the gas-phase ion-pair formation e⁻ + NbF4(OiPr) → NbF4⁻ + OiPr⁺ (rearranged) + e⁻; ωB97M-V//ωB97X-D3(BJ) (remark: not checked against measurements; far from the other functionals); thermodynamic energy threshold E_thr at 0 K: 7.86 eV
dissociative ionization of GaCl2(hmds) in the gas phase forming the GaCl2⁺ fragment ion, neutral bis(trimethylsilyl)amido and 2 electrons, hmds: bis(trimethylsilyl)amido; B2GP-PLYP-D3(BJ)//ωB97X-D3(BJ) (remark: not checked against measurements); thermodynamic energy threshold E_thr at 0 K: 12.24 eV
the gas-phase ion-pair formation e⁻ + Sn(tBu)(NMe2)3 → Sn(tBu)(NMe2)2⁻ + NMe2⁺ (rearranged) + e⁻; PBE0-D3(BJ)//ωB97X-D3(BJ) (remark: not checked against measurements); thermodynamic energy threshold E_thr at 0 K: 6.29 eV
gas-phase dissociative electron attachment e⁻ + Mg(SiMe3)2 → Mg(SiMe3)⁻ + SiMe3; r2SCAN-D4//ωB97X-D3(BJ) (remark: not checked against measurements); thermodynamic energy threshold E_thr at 0 K: 1.25 eV
dissociative ionization of gas-phase SnCl4(NH3) by electron impact to give SnCl3(NH3)⁺ + Cl + 2e⁻; CCSD(T)//ωB97X-D3(BJ) (remark: not checked against measurements); thermodynamic energy threshold E_thr at 0 K: 10.39 eV
gas-phase dissociative ionization e⁻ + Se(NHMe)(NEtMe) → Se(NEtMe)⁺ + NHMe + 2 e⁻; r2SCAN-D4//ωB97X-D3(BJ) (remark: not checked against measurements); thermodynamic energy threshold E_thr at 0 K: 9.37 eV
gas-phase dissociative ionization e⁻ + Re(NMe2) → Re + NMe2⁺ (rearranged) + 2 e⁻; r2SCAN-D4//ωB97X-D3(BJ) (remark: not checked against measurements); thermodynamic energy threshold E_thr at 0 K: 8.39 eV
gas-phase dissociative ionization e⁻ + MoO(NMe2) → MoO + NMe2⁺ (rearranged) + 2 e⁻; CCSD(T)//ωB97X-D3(BJ) (remark: not checked against measurements; some of this molecule's thresholds have a large triples correction); thermodynamic energy threshold E_thr at 0 K: 9.47 eV